{"compound": "SiO2 (amorphous, Si-CH3 coverage 4.1 nm⁻²)", "system": "etch step (*O)2Si(CH3)2 + HF(g) + HF(g) → (*O)SiF(CH3)2 + *OH + HF(g) (HF breaking the Si-O back bond, with a second HF as the proton's relay), Si site with initial bond lengths Si-O 1.64, 1.65 Å and Si-C 1.84, 1.85 Å, breaking the 1.65 Å bond, 1.45 nm² cell", "method": "r²SCAN+rVV10", "remark": "this method missed its lab check on barriers; may include the release of crowding strain; one patch of a glass that a learned potential made; one site of one small amorphous model", "activation barrier (from the adsorbed state) [eV]": 1.02, "transition-state energy (relative to the separated reactants) [eV]": 0.06, "reverse barrier (from the adsorbed products) [eV]": 1.01, "overall barrier (largest rise from any state to a later one, desorption included) [eV]": 1.02}
{"compound": "F-terminated Si(100)-(2×1), one F per dimer atom", "system": "etch step F2(g) → F (on a further Si and a further Si) + F (on the site's own Si), with the surface's Si-Si parted (the first reaction of F2 near the Si-Si back bond of (*Si)2SiF2; once the site has reacted with 1 F2), cell area 1.18 nm²", "method": "HSE06-D3(BJ)//r²SCAN+rVV10", "remark": "r2SCAN+rVV10 missed its lab check on barriers; another bond may react more easily; the saddle may be that of another motion", "activation barrier (from the adsorbed state) [eV]": 0.09, "transition-state energy (relative to the separated reactants) [eV]": 0.05, "reverse barrier [eV]": 5.71, "overall barrier (largest rise from any state to a later one) [eV]": 0.09}